{"compound": "bare W(100) surface", "system": "one impact of a neutral 15 eV He atom, normal incidence, impact parameters 0.90 Å to top-layer W and 1.31 Å to W at depth 1.5 Å, slab at 0 K, depth measured from the topmost host atom, positive inward", "method": "r²SCAN molecular dynamics", "remark": "one trajectory, not a mean", "gain in potential energy (at 0.5 fs) [eV]": 0.04, "gain in potential energy (at 2.9 fs) [eV]": 0.14, "gain in potential energy (at 5.3 fs) [eV]": 0.38, "gain in potential energy (at 7.8 fs) [eV]": 1.35, "gain in potential energy (at 10.6 fs) [eV]": 8.21, "gain in potential energy (at 11.2 fs) [eV]": 8.92}
{"compound": "HCl-modified H-Si(111) (originally one H on each top Si, 2.6 HCl/nm² added)", "system": "recoil ejection of Cl from the surface, single recoil event of 3.997 eV, outermost Cl knocked outward at 0° to the surface normal, 1 Cl-Si bond to the substrate, 1.15 nm² supercell at 0 K", "method": "r²SCAN molecular dynamics", "gain in potential energy (at 12.9 fs) [eV]": 0.49, "gain in potential energy (at 23.67 fs) [eV]": 1.02, "gain in potential energy (at 39.07 fs) [eV]": 1.54, "gain in potential energy (at 65.47 fs) [eV]": 2.25, "gain in potential energy (at 98.47 fs) [eV]": 2.98, "gain in potential energy (at 212.87 fs) [eV]": 3.20}
{"compound": "bare Pt(111)", "system": "one impact of a neutral 6.8 eV Xe atom, incident at 30° from the normal, on a line that passes 1.38 Å from Pt at the top and 1.69 Å from Pt at the top, slab at 0 K, depths below the host's highest atom, negative above it", "method": "r²SCAN molecular dynamics", "remark": "one trajectory, not a mean", "gain in potential energy (at 118.7 fs) [eV]": 3.65, "gain in potential energy (at 154.7 fs) [eV]": 2.43, "gain in potential energy (at 190.7 fs) [eV]": 2.32, "gain in potential energy (at 226.7 fs) [eV]": 2.75, "gain in potential energy (at 298.7 fs) [eV]": 2.35, "gain in potential energy (at 334.7 fs) [eV]": 1.61}